First-principles data

[r2SCAN] ZrO2 (Pca2₁), (001) film, equibiaxial strain +3%, single domain, long axis labelled 1, polarization axis labelled 3 with its sense taken from the fluorite parent (remark: not checked against measurements): elastic constant C11 = 114 GPa, elastic constant C22 = 334 GPa, elastic constant C33 = 329 GPa, elastic constant C23 = 96 GPa, elastic constant C13 = 28 GPa, elastic constant C12 = 9 GPa
[r²SCAN+rVV10] polar o-HfO2 with 3.12% of the cations replaced by Sn, 0 GPa, Hf31SnO64 quasirandom supercell, single configuration, single domain, 1-axis on the long axis, 3-axis on the polarization vector as defined from cubic fluorite (remark: not checked against measurements): elastic constant C11 = 399 GPa, elastic constant C22 = 417 GPa, elastic constant C33 = 405 GPa, elastic constant C23 = 133 GPa, elastic constant C13 = 113 GPa, elastic constant C12 = 154 GPa